First-principles data

Crystal & Space group & System & Method & Remark & Pressure dependence of the (+2/+1) level above EV, d(ET − EV)/dP [meV/GPa] & ∂(E_CBM − ε(+2/+1))/∂P [meV/GPa] \\
\hline
quartz (SiO2) & P3_221 & Zr substitutional on Si neighboring a N substitutional on O, charge-state-specific ground-state geometry & DFT (r2SCAN) & depends on the cell's size; not checked against measurements & 43 & 50 \\